{"compound": "Al3Bi3Cd2Se3Zn", "space_group": "Cm", "method": "DFT (r2SCAN)", "D_calc [g/cc]": 5.816, "average nearest-neighbor distance [Å]": 2.563, "lattice constant a [Å]": 7.592, "unit-cell parameter b [Å]": 13.16, "c lattice constant [Å]": 7.496, "lattice angle β of the conventional cell [deg]": 109.7}
{"compound": "CaO6SeSn", "space_group": "P312", "method": "DFT (r2SCAN)", "D_calc [g/cc]": 4.884, "average nearest-neighbor distance [Å]": 1.903, "lattice constant a [Å]": 5.119, "c lattice constant [Å]": 5.001, "mean distance between the calcium site and the 6 closest atoms [Å]": 2.391}